1T-HfS2 (P-3m1): theory against experiment

Lattice constant a: lab: 3.623 Å; 3.635 Å; 3.63 Å (1T) | calculated: rVV10 3.668 Å; r²SCAN+D3(BJ) 3.62 Å; HSE06+D3 3.616 Å; r²SCAN+rVV10 3.63 Å; PBE+D3(BJ) 3.605 Å; rev-vdW-DF2 3.613 Å
Bulk modulus: lab: 31.9 GPa | calculated: PET-MAD-S 1.6+D3(BJ) (machine-learned potential) 36.61 GPa; PET-OMAD-S+D3(BJ) (machine-learned potential) 49.49 GPa; rev-vdW-DF2 38.84 GPa; LDA 44.57 GPa; r²SCAN+D4 34 GPa; r²SCAN+D3(BJ) 39.5 GPa; r²SCAN+rVV10 39 GPa; vdW-DF-cx 38.79 GPa; BEEF-vdW 28.85 GPa; PBE+D3(BJ) 40.05 GPa; SevenNet-l3i5+D3(BJ) (machine-learned potential) 45.99 GPa; optB88-vdW 40.93 GPa; PET-OMat-S+D3(BJ) (machine-learned potential) 42.24 GPa; vdW-DF-C09 45.51 GPa